Computed values

rhombohedral antimony telluride, C_i defect by HSE06 hybrid DFT -> minimum C–Te interatomic distance in charge state -2 2.11 Å
rhombohedral bismuth telluride, C_i defect by HSE06 hybrid DFT -> minimum C–Te interatomic distance in charge state +4 2.18 Å, minimum C–Te interatomic distance in charge state +3 2.08 Å, minimum C–Te interatomic distance in charge state +2 2.15 Å, minimum C–Te interatomic distance in charge state -2 2.11 Å
trigonal Te (space group P3121), C on Te's site by DD-RSH-CAM -> minimum C–Te interatomic distance in charge state 0 2.03 Å, off-centre displacement of the C atom at charge 0 1.30 Å, minimum C–Te interatomic distance in charge state -1 2.04 Å, off-centre displacement of the C atom at charge -1 1.26 Å, minimum C–Te interatomic distance in charge state -2 2.04 Å, off-centre displacement of the C atom at charge -2 1.15 Å